{"formula": "CLiLuO6Si", "sg": "R3", "xc": "r2SCAN+D3(BJ)-ATM", "highest zone-centre vibration of the computed cell [cm⁻¹]": 1387}
{"formula": "ordered ZnSiAs0.5P1.5", "sg": "C2", "xc": "DFT-r2SCAN", "highest zone-centre vibration of the computed cell [cm⁻¹]": 483.8, "energy of mixing from ZnSiP2 and ZnSiAs2 in the I-42d structure [meV/atom]": 4.152}
{"formula": "ordered Hg0.5Zn0.5Se", "sg": "I-42d", "xc": "GAM", "highest zone-centre vibration of the computed cell [cm⁻¹]": 174.7}
{"formula": "NiCu2", "sg": "Cmcm", "xc": "DFT-PBEsol", "highest zone-centre vibration of the computed cell [cm⁻¹]": 282.8}
{"formula": "ZrTiAg2In2", "sg": "P-4m2", "xc": "DFT-PBEsol", "highest zone-centre vibration of the computed cell [cm⁻¹]": 214.5, "energy of mixing from ZrAgIn and TiAgIn in the F-43m structure [meV/atom]": 9.241}
{"formula": "AlSe2", "sg": "C2/m", "xc": "optPBE-vdW", "highest zone-centre vibration of the computed cell [cm⁻¹]": 366.9}
{"formula": "Pb3HgSTe3", "sg": "Pm", "xc": "PET-OMAD-S (machine-learned potential)", "highest zone-centre vibration of the computed cell [cm⁻¹]": 208.7}
{"formula": "ordered Ba3In0.5Ga0.5O5", "sg": "I-42m", "xc": "MACE-MPA-0 (machine-learned potential)", "highest zone-centre vibration of the computed cell [cm⁻¹]": 566.3}
{"formula": "ordered GaSi0.5Ge0.5Te", "sg": "Cm", "xc": "rVV10", "highest zone-centre vibration of the computed cell [cm⁻¹]": 373.3, "energy of mixing from GaGeTe and GaSiTe in the R-3m structure [meV/atom]": 5.128}
{"formula": "OPb2SSr6", "sg": "Fm-3m", "xc": "DFT-r2SCAN", "highest zone-centre vibration of the computed cell [cm⁻¹]": 301.9}
{"formula": "Sr2Pt3Cu", "sg": "R-3m", "xc": "PET-OMat-S (machine-learned potential)", "highest zone-centre vibration of the computed cell [cm⁻¹]": 187.2}
{"formula": "ordered LaSb0.25As0.75", "sg": "Pm-3m", "xc": "PET-OMAD-S (machine-learned potential)", "highest zone-centre vibration of the computed cell [cm⁻¹]": 147.6, "energy of mixing from LaSb and LaAs in the Fm-3m structure [meV/atom]": 34.49}